- O-doped InAlP$_{2}$ (P4̅m2), 6.25% O_P, 1.4×10²¹ cm⁻³, ordered alloy, periodically repeated neutral dopants, lattice constants fixed at the undoped r2SCAN values, no SOC: r2SCAN (remark: not checked against measurements; one dopant per cell can't show mixed charge states) number of delocalized host-band carriers per dopant atom 0.00
- ZrSiO$_{4}$ (I4$_{1}$/amd, no. 141), H interstitial defect (H$_{\mathrm{i}}$), charge 0, spin 1/2, about C1 symmetry, nucleus: O with 1 Si at 1.64 Å and 2 Zr at 2.19 to 2.31 Å, 4.02 Å from the atom with the most spin: HSE06 (remark: this charge is never the stable one) ¹⁷O A-tensor eigenvalue of smallest magnitude -2.73 MHz, ¹⁷O principal hyperfine coupling constant (middle by magnitude) -2.78 MHz, ¹⁷O HFC principal value A$_{ii}$ (greatest in magnitude) -3.54 MHz, core-polarisation term of the isotropic ¹⁷O HFCC 0.00 MHz
- HfO$_{2}$/SiO$_{2}$ gate stack on Si$_{0.75}$Ge$_{0.25}$(001) biaxially strained to Si, O atom (bonded to 2 Si at 1.62 Å with an angle of 147°; 3.4 Å from the defect's centre; 2.5 Å into the amorphous SiO2 from the Si0.75Ge0.25/SiO2 interface at the channel's upper face) at a Si dangling bond (backed by one Ge, one O and one Si) with added CH3 (charge 0; 0.2 Å into the amorphous SiO2 from the Si0.75Ge0.25/SiO2 interface at the channel's upper face) in a stack: PBEsol ΔSCF on HSE06 geometries (remark: atoms' shifts narrowly missed their lab check; one small model of the interface; the alloy is an ordered stand-in) O 1s core-electron binding energy (CEBE) minus its mean inside the amorphous SiO$_{2}$ on the channel's top face without the defect 0.02 eV, initial-state part of the O 1s shift relative to the mean line inside the amorphous SiO$_{2}$ on the channel's upper face without the defect 0.04 eV, screening part of the O 1s core-level binding-energy shift vs. the average line in defect-free a-SiO$_{2}$ on the channel's upper face -0.02 eV
- α-quartz SiO$_{2}$, Li–Mg complex (Li$_{\mathrm{i}}$–Mg$_{\mathrm{Si}}$), charge +1, spin 1, about C2 symmetry, nucleus: Si with 4 O at 1.59 to 1.68 Å, 1.68 Å from the atom with the most spin, mean of 2 alike: HSE06 (remark: the ground state is unsure; the isotropic part lacks core polarization) smallest-magnitude principal value of the ²⁹Si hyperfine tensor 15.8 MHz, ²⁹Si principal hyperfine coupling constant (intermediate in magnitude) 16.9 MHz, largest-magnitude principal value of the ²⁹Si hyperfine tensor 17.5 MHz
- InAlP2 (P-4m2) with O on 3.12% of the P sites (6.8×10²⁰ cm⁻³), ordered alloy, periodic array of neutral dopants, at the undoped r2SCAN lattice, no spin-orbit coupling: r2SCAN (remark: not checked against measurements) calculated second-lowest majority-spin in-gap impurity band, mean energy above the VBM 1.95 eV, calculated onset of the second-lowest majority-spin impurity band in the band gap above the VBM 1.85 eV, calculated upper band edge of the second-lowest majority-spin defect band in the gap, relative to the valence band top 2.10 eV, filled fraction of the second-lowest in-gap impurity band (majority spin) 0.0 %, on-site O contribution to the second-lowest majority-channel impurity band in the forbidden gap 4 %, contribution of the neighbors of O to the second-lowest majority-spin impurity band in the gap 49 %
- sapphire (Al$_{2}$O$_{3}$), Mn-on-Al substitution (Mn$_{\mathrm{Al}}$), charge 0, spin 2, about C1 symmetry, nucleus: O with 3 Al at 1.83 to 1.94 Å and 1 Mn at 1.96 Å, 1.96 Å from the atom with the most spin: HSE06 ¹⁷O A-tensor eigenvalue of smallest magnitude -7.35 MHz, ¹⁷O principal hyperfine coupling constant (middle by magnitude) -8.29 MHz, ¹⁷O HFC principal value A$_{ii}$ (greatest in magnitude) -11.0 MHz, core-polarisation term of the isotropic ¹⁷O HFCC 1.60 MHz
- the reaction SiCl2* → SiCl* + Cl* on Rh(100): rev-vdW-DF2 (remark: this method missed its lab check; the saddle is mainly another motion than the bond's breaking) activation energy from the adsorbed reactant 0.19 eV, transition-state energy referenced to the vapour-phase reactant -3.41 eV
- a (100) superlattice of rutile TiO2 and HfO2, 7 and 1 cation planes in turn, stress-free, space group P2/m: r²SCAN+rVV10 (remark: not checked against measurements; the rutile cell can't hold a distortion that may lower it) Hf effective coordination number 6, maximum atomic displacement of Hf relative to its ideal position 0.00 Å, maximum atomic displacement of O relative to its ideal position 0.13 Å
- rutile TiO$_{2}$, Tc-on-Ti substitution (Tc$_{\mathrm{Ti}}$), charge -2, spin 3/2, about Cs symmetry, nucleus: Ti with 6 O at 2.00 to 2.03 Å, 3.58 Å from the atom with the most spin: DD-PBE0 on HSE06 geometries (remark: this charge is never the stable one) N↑ − N↓ in the atom's Voronoi cell 0.609 electrons
- freestanding (111)-oriented ZrO$_{2}$ thin film 6 cation layers thick, cut from the ferroelectric orthorhombic Pca2_1 phase, P ∥ c, 1 OH⁻ (positive face) and 1 H⁺ (negative face) per 46 Å² cell, with 1 Sr in place of Zr and 1 missing O, dopants in the −P face's outermost cation layer: LDA on r²SCAN+rVV10 geometries (remark: not checked against measurements; includes a lasting rearrangement of the host) solution energy with chemical potentials set by B1 SrO and m-ZrO$_{2}$ -1.387 eV per Sr
- rutile GeO2 (P42/mnm), Zn on Ge's site, charge 0, spin 1, about Cs symmetry, nucleus: O with 3 Ge at 1.89 to 1.90 Å, 2.63 Å from the atom with the most spin, mean of 2 alike: HSE06 ¹⁷O A$_{iso}$ -1.93 MHz, ¹⁷O anisotropic HFCC A$_{aniso}$ (A∥ = A$_{iso}$ + 2A_aniso) -2.85 MHz, C$_{Q}$(¹⁷O) 7.62 MHz, asymmetry parameter η 0.17, N↑ − N↓ in the atom's Voronoi cell 0.030 electrons, PAW-sphere s spin population of the atom 0.001 electrons
- O interstitial in the interfacial region of amorphous Al$_{2}$O$_{3}$ on the ($\bar{2}$01) surface of β-Ga$_{2}$O$_{3}$, 3.1 Å from interface 1 in a-Al$_{2}$O$_{3}$, coordinated by 2 Al and 1 O in the +2 charge state and by 3 Al in the -2 charge state: HSE06 (remark: one site in one model; its depth differs with its charge; this method missed its lab check; includes rebonding) vertical level above valence band of β-Ga2O3 (charge +1 to 0) 4.53 eV, reorganisation energy released in charge state 0 after vertical charge transition from +1 2.35 eV, ΔQ (+1/0) 16.5 amu^½ Å
- F/AlN(0001) at θ = 0.75 F per surface Al, Cl atom (bonded to Si) of intact adsorbed SiCl4, 1.00 nm⁻² coverage: HSE06 ΔSCF on r²SCAN+rVV10 geometries (remark: not checked against measurements; the slab has an unscreened polarization field; at best metastable, as a reacted form is lower; a bond of the surface opens) Cl 2p3/2 XPS chemical shift referenced to the Cl atom bonded to Si in the free SiCl$_{4}$ molecule 0.28 eV
- gas-phase ligand exchange CrO₂Cl₂ + (CH₃)₂NNH₂ → CrO₂(CH₃N(CH₃)NH)Cl + HCl: CCSD(T)//ωB97X-D3(BJ) (remark: the same calculation in ωB97M-V missed its lab check on activation energies; part of the path wasn't followed, so the barrier may be higher; its basis overbinds saddles with such heavy atoms, so the barrier is probably too low) enthalpy of the singlet transition state relative to the separated reactants at 298 K 8.5 kJ/mol
- non-crystalline In-Zn oxide of metal composition In:Zn = 1:5, In atom (bonded to 5 O; to 6 O without the defect; 2.39 Å from the defect) at an O vacancy holding one H (charge +1; as H on metal; the missing O was bonded to 2 In and 2 Zn; nearest metals Zn at 2.0 Å, In at 2.2 Å, Zn at 2.3 Å, In at 2.4 Å and In at 2.8 Å): HSE06 on r²SCAN geometries (remark: such values missed their lab check, which had only other elements; a learned potential made the glass) ¹¹⁵In NMR quadrupolar coupling parameter C_Q 168 MHz
- dissociation of adsorbed SiH$_{2}$CH$_{3}$ into adsorbed CH$_{3}$ and SiH$_{2}$ on Si-terminated ZrSi$_{2}$(021) (lattice parameters c < a < b): harmonic transition-state theory on RPBE//rev-vdW-DF2 (remark: the barrier may be too low, as DFT didn't follow the whole path; a much lower path may exist) base-10 logarithm of the forward reaction rate constant in s⁻¹ at 200 °C -7.7, base-10 logarithm of the forward reaction rate constant in s⁻¹ at 300 °C -4.3, base-10 logarithm of the forward reaction rate constant in s⁻¹ at 400 °C -1.9, log₁₀(k_−1/s⁻¹), reverse step, per site with θ = 1 for each reacting adsorbate, T = 300 °C -4.3
- Ta on the Cu site at the (112)[1$\bar{1}$0] symmetric tilt grain boundary in θ-CuAl$_{2}$, 0.83 nm² per solute atom: PBEsol (remark: not checked against measurements; may depend strongly on the coverage; the fracture surfaces are metastable) Rice-Wang strengthening energy per solute atom (positive = strengthening, negative = embrittling), solute left at its as-cleaved site 0.94 eV
- fluorite CaF$_{2}$, Zr-on-Ca substitution (Zr$_{\mathrm{Ca}}$): HSE06 nearest-neighbour distance d$_{NN}$ of Zr (neighbour: F), charge -2 2.33 Å, off-center distance of the Zr dopant, charge state -2 0.31 Å
- the reaction Hf(HCl)(NH)Cl2* → Hf(NH)Cl2* + HCl* on Hf/N-terminated HfN(100): harmonic transition-state theory on RPBE//rev-vdW-DF2 (remark: freeing the products takes more than this barrier; a reactant or product has no intact minimum; further bonds break past the saddle) base-10 logarithm of the forward reaction rate constant in s⁻¹ at 200 °C 12.5, base-10 logarithm of the forward reaction rate constant in s⁻¹ at 300 °C 12.6, base-10 logarithm of the forward reaction rate constant in s⁻¹ at 400 °C 12.6
- gas-phase dissociation RuH(hfac)(CO)2⁺ → Ru(hfac)(CO)2⁺ + H, hfac: hexafluoroacetylacetonato: ωB97M-V//ωB97X-D3(BJ) (remark: not checked against measurements) E$_{diss}$ at 0 K 2.22 eV
- an O vacancy near the interface of amorphous SiO2 on monolayer MoS2, 3.2 Å into the amorphous SiO2 from interface 1, total charge 0, reaction: Si-Si + H2 → Si-H + H-Si: HSE06+D3(BJ) + transition-state theory with a kT/h prefactor (remark: one path at one site in one model; may include a change elsewhere in the stack; not checked against measurements) lg(k$_{f}$/s⁻¹), ZPE-corrected, at 125 °C -16.8, lg(k$_{f}$/s⁻¹), ZPE-corrected, at 400 °C -4.4, log10 k$_{r}$ (s⁻¹, ZPE-corrected, T = 125 °C) -25.1, log10 k$_{r}$ (s⁻¹, ZPE-corrected, T = 400 °C) -9.3
- Ta$_{4}$N$_{5}$ (I4/m, no. 87), In interstitial defect (In$_{\mathrm{i}}$): RPBE on r²SCAN geometries (remark: not checked against measurements; it pushes an atom of Ta off its site) dissolution energy of In, referenced to bulk In 5.10 eV
- CH$_{3}$OH adsorbed on the Al-terminated NiAl(100) surface: rev-vdW-DF2 (remark: this method missed its lab check on binding energies) harmonic ΔG$_{ads}$ at 200 °C, 10 Pa 0.16 eV, harmonic ΔG$_{ads}$ at 300 °C, 10 Pa 0.39 eV, harmonic ΔG$_{ads}$ at 400 °C, 10 Pa 0.63 eV
- bare GaSb(110), etch step *SbH2 + *SbH → *Sb + SbH3(g) (SbH3 forming from SbH2 and a neighbouring SbH; once the site has reacted with 3 HBr), 1.58 nm² cell: HSE06-D3(BJ)//r²SCAN+rVV10 (remark: its k-points omit Γ, so the gap may be too wide; the initial surface may have a lower form) calculated energy gap E$_{g}$ of the thin slab with its surface states prior to the reaction 1.64 eV, highest occupied orbital energy of the initial slab on the absolute vacuum scale -5.73 eV, slab LUMO energy vs. vacuum before the reaction step -4.09 eV